Formula, Symmetry, Case, Method, Maximum first-shell bond length around bismuth [Å], Mean ε_trans [%]
Ba2BiTaO6, Pmm2, -3% uniaxial strain along [010], GGA-PBEsol, 2.377, 1.281